Compound	Space group	Theory	Formation energy [eV/atom]
LaFeIrSi2	I-4m2	r2SCAN+rVV10	-0.79